{"formula": "indium gallium oxide (amorphous, 1 In per 5 Ga)", "case": "O atom (bonded to 1 In and 2 Ga; 2.64 Å from the defect) at an O vacancy with one H 2.8 Å away (charge -1; as H on metal; the missing O was bonded to 3 Ga; the metals nearest to the vacant site are Ga at 1.5 Å, Ga at 1.7 Å, Ga at 2.2 Å, Ga at 3.2 Å and Ga at 3.3 Å)", "xc": "LAK on r²SCAN geometries", "remark": "such values missed their lab check; a learned potential made the glass; metals trap two of the electrons, and in HSE06 such forms are almost never as stable as charge +1", "nuclear quadrupole coupling constant C_Q of ¹⁷O [MHz]": 4.23}
{"formula": "zinc-blende InAs", "case": "copper at an interstitial site, charge state +1", "xc": "r²SCAN + T-matrix", "remark": "not checked against measurements; the defect's scattering is probably a little low; a charged defect's resonance can depend on the cell's size; the host's gap nearly or wholly closes in this functional", "first (lowest) phonon-scattering resonance frequency, from phase shifts, whether sharp or broad [THz]": 1.3}
{"formula": "hydroxylated wurtzite ZnO(0001), with 5.6 bridging OH per nm²", "case": "Hf atom (bonded to 4 Cl, and to O of the surface) of intact adsorbed HfCl4, coverage 0.92 per nm²", "xc": "HSE06 ΔSCF on r²SCAN+rVV10 geometries", "remark": "its lab check passed, but had no case like this; the slab has an unscreened polarization field; the slab's own field lowers the top's lines by roughly 0.2 eV against the substrate's; its calibration, in a metal, may not carry over; a bond of the surface opens; less sure, as electrons probably drifted into a level that the hole pulls down; less sure for a transition metal in a compound", "Hf 4f7/2 binding energy (referenced to the vacuum level of the adsorbate-free surface, calibrated to one measured line) [eV]": 20.18}
{"formula": "an extra N atom in amorphous Ta50C25N25", "case": "in one cell, at the most stable site, with nearby atoms Ta 2.00, Ta 2.11, Ta 2.24, Ta 2.35, Ta 2.37 Å away, without zero-point energy", "xc": "PBEsol on rescaled r²SCAN geometries", "remark": "not checked against measurements; a most stable site has a host atom moved to another place, and a lower one may have been missed; a learned potential made the glass", "solution energy E_sol at the lowest-energy site (per atom, referenced to N2 gas) [eV]": -1.85}
{"formula": "indium zinc oxide (amorphous, 1 In per 2 Zn)", "case": "Zn atom (bonded to 4 O; 3.83 Å from the defect) at an O vacancy with two H 4.3 Å away (charge 0; as two H on metals; the missing O was bonded to 4 In; the metals nearest to the vacant site are In at 2.2 Å, In at 2.7 Å, In at 2.7 Å, In at 2.9 Å and Zn at 3.0 Å)", "xc": "HSE06 on r²SCAN geometries", "remark": "such values missed their lab check; a learned potential made the glass; includes a lasting rearrangement of the glass; the sign means little, as η is near 1", "⁶⁷Zn NQCC (C_Q) [MHz]": 14.3}
{"formula": "Ta", "sg": "Im-3m", "case": "Fe on Ta's site", "xc": "optB86b-vdW on r²SCAN geometries", "remark": "not checked against measurements", "dissolution energy of Fe, referenced to bulk Fe [eV]": 0.07}
{"formula": "MgO", "sg": "No. 225", "case": "niobium substitutional on magnesium, charge +1, spin 1, about D4h symmetry, nucleus: Nb with 6 O at 2.11 to 2.18 Å, part of the defect and with the most spin", "xc": "DD-PBE0 on HSE06 geometries", "remark": "transition-metal guests' couplings missed their lab check; much of the isotropic part may be the PAW potential's error; the PAW potential put a test molecule's isotropic part far off; the orbital term is left out, and may be large", "⁹³Nb Fermi contact hyperfine coupling a_iso [MHz]": -281}
{"formula": "sulfur-doped SnO2 (P42/mnm) with [S_O] = 5.7×10²⁰ cm⁻³ (1.04% of that sublattice)", "case": "neutral dopants in periodic images, cell of undoped host at r2SCAN, C_s, no SOC", "xc": "LAK on r²SCAN geometries", "remark": "not checked against measurements; another form is close in energy, and other methods may prefer it", "free carriers per dopant in the host bands": 0.00}
{"formula": "O vacancy close to the o-HfO2(100)/a-SiO2 heterointerface", "case": "0.3 Å into the orthorhombic HfO2 layer from interface 1, coordinated by 2 Hf plus 1 Si", "xc": "hybrid DFT (HSE06)", "remark": "one site in one model", "net spin magnetic moment in charge state -2 [Bohr magnetons]": 0.00, "shortest Si-Hf internuclear distance across the vacancy with the defect in charge state -2 [Å]": 2.59}
{"formula": "quartz (SiO2)", "sg": "No. 154", "case": "carbon substitutional on oxygen adjacent to a magnesium substitutional on silicon, ground-state structure at each charge state q", "xc": "hybrid DFT (HSE06)", "remark": "the spin is unsure; the supercell may bias an open shell's anisotropy; not checked against measurements", "change in defect formation energy at -1.5% volumetric strain under hydrostatic deformation, charge state 0 [meV]": -30, "change in defect formation energy at +1.5% volumetric strain under hydrostatic deformation, charge state 0 [meV]": 40, "E_form(ε_biax = -2%) − E_form(ε_biax = 0), (001) plane, q = 0 [meV]": -172, "formation energy at -1% strain under [100] uniaxial stress relative to the unstrained crystal, charge state 0, energetically most favourable orientation [meV]": -145, "formation energy at +1% strain under [100] uniaxial stress relative to the unstrained crystal, charge state 0, energetically most favourable orientation [meV]": -75}
{"formula": "Si vacancy near the interface of Al2O3 on the (0001) face of 4H-SiC", "case": "0.8 Å into 4H-SiC from interface 1, the Si face (0001) against Al2O3, site bonded to 3 C + 1 O", "xc": "hybrid DFT (HSE06)", "remark": "one site in one model; the defect moves or rebonds away from this site; includes a wider rearrangement of the stack; not converged with the cell's size; this method missed its lab check", "defect effective U parameter centered on charge state -3 [eV]": 0.63}
{"formula": "product complex of the gas-phase ligand exchange Ru(acac)2(CO)2 + BH3 → RuH(acac)(CO)2 + BH2OC(CH3)(CHC(CH3)(O))", "case": "singlet; acac: acetylacetonate", "xc": "r²SCAN-D4//ωB97X-D3(BJ) (ωB97X-V for some structures)", "remark": "not checked against measurements", "enthalpy at 298 K with respect to the infinitely separated reactants [kJ/mol]": -184.8}
{"formula": "the aqueous equilibrium [Pd(C5H7O2)(H2O)2]⁺ ⇌ [Pd(C5H7O2)(OH)(H2O)] + H⁺", "case": "ligand, in any protonation state: acetylacetonate", "xc": "LC-ωPBE-D3(BJ)/SMD//B3LYP-D4 with no outer waters and a literature proton hydration energy", "remark": "the same calculation in ωB97M-V/SMD missed its lab check; the method's mean absolute error on like measurements is 4.1 log units; a structure keeps a stray imaginary mode", "pKa value at 25 °C": 6.2}
{"formula": "Ge atom inserted into amorphous TiO2", "case": "charge state +2, E_F at midgap, averaged over the lowest-energy site of each cell", "xc": "r²SCAN+rVV10 on r²SCAN geometries", "remark": "not checked against measurements; a learned potential made the glass", "E_sol (ref. bulk Ge) [eV]": -1.75, "solution energy relative to an isolated Ge atom [eV]": -5.81}
{"formula": "rutile SnO2", "case": "nitrogen substitutional on oxygen adjacent to a nitrogen substitutional on oxygen, charge +2, spin 1, about C1 symmetry, nucleus: Sn with 5 O at 2.01 to 2.06 Å and 1 N at 2.34 Å, 2.34 Å from the atom with the most spin", "xc": "hybrid DFT (HSE06)", "remark": "the isotropic part lacks core polarization", "principal ¹¹⁹Sn hyperfine coupling constant of smallest magnitude [MHz]": -203, "intermediate-magnitude principal component of the tin-119 hyperfine interaction [MHz]": -204, "largest-magnitude principal value of the ¹¹⁹Sn hyperfine tensor [MHz]": -267}
{"formula": "carbon on the oxygen site with added hydrogen near the interface of a-HfO2 on a-InGaZnO4", "case": "0.9 angstroms inside the InGaZnO4 (amorphous) from interface 1", "xc": "TASK", "remark": "one site in one model; one charge is only metastable; the glass itself may hold the carrier; includes a wider rearrangement of the stack; an unsure charge correction; the same calculation in HSE06 missed its lab check", "+5/+4 CTL referenced to the VBM of amorphous InGaZnO4 [eV]": 2.68, "+3/-1 CTL referenced to the VBM of amorphous InGaZnO4 [eV]": 2.78}